Crystal & Space group & Case & Functional & Remark & Result \\
\hline
ScAlN2 & P4/nmm & - & LAK & doubtful: it includes the strain energy of another functional's geometry & ΔH$_f$ -1.6 eV/atom \\
TaTiC$_2$ & I4$_1$/amd & - & PBEsol & - & a-axis lattice constant 4.370 Å; c-axis length 8.752 Å; density 10.05 g/cm³; mean nearest-neighbor separation 2.173 Å \\
L12 Al$_3$Sc & - & ε$_{biax}$ = -4.5% in the (110) plane, all other strains zero & PET-OMAD-S (machine-learned potential) & - & strain energy per atom 50.66 meV per atom; mean in-plane stress σ$_∥$ (positive = tensile) -11.95 GPa \\
breithauptite (NiSb) & - & - & PBEsol & - & lowest zone-centre optic mode frequency (negative when imaginary) 133.3 cm-1; phonon-limited in-plane resistivity ρ$_{ab}$ at 300 K 8.214 μΩ cm; ρ$_{ph}$(300 K) along c 10.57 μΩ cm; total EPC strength λ 0.293; electron mean free path at 300 K 11.88 nm \\